tetragonal Sc4PS4 (space group I4/m, no. 87) by GGA-PBEsol -> resistivity at 300 K 28.5 μΩ cm
tetragonal YAu2Si2 (space group I4/mmm, no. 139) by r²SCAN -> resistivity at 300 K 18.6 μΩ cm